formula, symmetry, functional, result
AlSiTe3, #162, vdW-DF-cx, density ρ 5.10 g/cm3; ΔE vs. competing phases -46 meV atom⁻¹
W3CrB4, #38, DFT (r2SCAN), density ρ 13.44 g/cm3; ΔE vs. competing phases 0 meV atom⁻¹; cohesive energy (E_coh) 6.91 eV/atom; density of states at the Fermi energy 0.39 per eV per atom